Sr6Pt2Au(11-20) (P-31m, No. 162), 7.4 Å thick film; SOGGA; work function Φ 2.52 eV
Ag5BiTe6 (C2/m), neutral Ag-on-Te antisite (site 2 of 2), 36-atom cell, from the pure elements; rMS-RPBEl (remark: doubtful: it includes the strain energy of another functional's geometry); formation enthalpy 0.63 eV